- wurtzite BP (space group P63mc), (10-10) surface, 13.8 Å film: PBEsol surface energy 1.7 J m-2